r²SCAN+D3(BJ)-ATM predicts that LaY3O6 (R3) has a lowest ω_opt(Γ) (< 0 if imaginary) of 129.4 cm⁻¹, a ⟨ε∞⟩ of 3.998, a directionally averaged long-wavelength refractive index of 2.000 and a signed birefringence (nε − nω) of -0.054.
HSE06 hybrid DFT predicts that AlNbO4 (Pnc2, orthorhombic) has a lowest ω_opt(Γ) (< 0 if imaginary) of 148.8 cm⁻¹.
DFT (PBEsol) gives Cs2AgSbCl6 double perovskite a lowest ω_opt(Γ) (< 0 if imaginary) of 18.62 cm⁻¹.
DFT (PBEsol) gives Cu3InSb (P-6m2, hexagonal) a lowest ω_opt(Γ) (< 0 if imaginary) of 15.81 cm⁻¹.